LDA run on AgNCO (No. 11), Br on the O site, 1 out of 8 (remark: doubtful: it includes the strain energy of another functional's geometry) finished: substitution energy = 0.83 eV
PET-MAD-S 1.6 (machine-learned potential) run on RhSn2 (No. 140), Zr on the Rh site, 1 out of 8 finished: substitution energy = 0.68 eV
LDA run on ordered Cd0.875Hg0.125S0.875Se0.125 (No. 8), neutral missing Cd atom (site 2 of 5), relative to the pure elements, supercell of 32 atoms (remark: doubtful: it includes the strain energy of another functional's geometry) finished: formation energy = 4.00 eV
r2SCAN run on Sc6Co3AsP2 (No. 5) finished: density = 4.825 g/cm³, mean distance to the nearest neighbour = 2.517 Å, lattice constant a = 8.413 Å, lattice constant b = 9.797 Å, lattice constant c = 5.234 Å, β of the conventional cell = 111.4 °
r2SCAN run on ThCdNAs (No. 166), neutral missing As atom, relative to the pure elements, supercell of 32 atoms (remark: doubtful) finished: formation energy = 2.05 eV
rev-vdW-DF2 run on CaPb3Mo2O10 (No. 25) (remark: doubtful: the cell and its end members may not have kept one structure) finished: energy of mixing from Pb2MoO5 and Ca2MoO5 in the I4mm structure = 0.148 meV/atom
OFR2 run on TaPd6Cu5, (010)-oriented film, ~12 Å slab cut parallel to {110} of the tetragonal parent structure, with Au occupying the outermost Cu sites finished: density of states within about 0.2 eV of the Fermi level = 0.351 states/eV per atom
MS1 run on Pd5AgSi (P4/mmm), Mg substituting for Ag, 1 in 4 finished: density of states within about 0.4 eV of the Fermi level = 0.591 states/eV per atom
SevenNet-l3i5 (machine-learned potential) run on Pt2AuCu5 (I4/mmm), Zn substituting for Cu (next to 8 Cu and 4 Pt), 1 in 20 finished: substitution energy = -0.68 eV
r2SCAN run on CoNi3Cu4 (No. 42) finished: density = 9.154 g/cm³, mean distance to the nearest neighbour = 2.438 Å, lattice constant a = 4.917 Å, lattice constant b = 8.213 Å, lattice constant c = 8.790 Å, mean distance from Ni to its 12 nearest neighbours = 2.504 Å
LDA run on RhPdZnGa (110) surface (No. 99), 12.9 Å thick layer (remark: doubtful: it includes the strain energy of another functional's geometry) finished: surface energy = 1.58 J/m2
PBEsol run on Sc2Zn2O5 (10-10) surface (No. 164), 8.3 Å thick layer finished: surface energy = 1.22 J/m2
PBEsol run on Y2NiSi3 (No. 191), neutral antisite Ni on the Si sublattice, 24-atom host supercell finished: density of states within about 0.4 eV of the Fermi level = 0.508 states/eV per atom
HSE06 run on Ag5Pb2O6 (No. 162) finished: density of states within about 0.4 eV of the Fermi level = 0.080 states/eV per atom
mBEEF run on Sr2SiO4 (strontium orthosilicate) (No. 70) finished: formation energy = -3.30 eV/atom [observed: Sr2SiO4 (Pnma): formation enthalpy = -2270.5 kJ/mol (298 K)]
SOGGA run on Pt2NiCu5 (No. 55), neutral missing Cu atom (site 2 of 3), relative to the pure elements, supercell of 32 atoms (remark: doubtful: it includes the strain energy of another functional's geometry) finished: formation energy = 1.73 eV
r2SCAN run on Hf2Zr2CN (No. 65), Cl on the N site, 1 out of 4 finished: substitution energy = 2.89 eV
PBEsol run on InAl2As3 (No. 9), Pb on the In site, 1 out of 8 (remark: doubtful) finished: substitution energy = 1.27 eV
HSE06 run on Pd4AuSn (110) surface (No. 12), 14.2 Å thick layer finished: work function = 4.69 eV
HSE06 run on Y2ZrO5 (No. 15), neutral missing Y atom, 32-atom host supercell finished: mean outward shift of the defect site's first shell of neighbours = 0.315 Å, largest shift of a host atom = 0.889 Å
HSE12s run on Au2Cu3InSn6 (11-20) surface (No. 148), 11.2 Å thick layer finished: calculated band gap = 0.00 eV
optB88-vdW run on ordered Sn0.25Ge0.375Si0.375 (No. 38), As on the Sn site, 1 out of 8 (remark: doubtful: it includes the strain energy of another functional's geometry) finished: substitution energy = 0.27 eV
r2SCAN run on HfMoO4 (No. 141), neutral Xe interstitial defect, 24-atom host supercell (remark: doubtful) finished: largest shift of a host atom = 2.402 Å
HSE06 run on Mn2Co21B6 (No. 225), Ga on the B site, 1 out of 6 finished: density of states within about 0.4 eV of the Fermi level = 0.285 states/eV per atom, spin polarisation near the Fermi level = -27.42 %, net spin moment of the cell = 42.6 μB, largest spin moment on one atom = 3.945 μB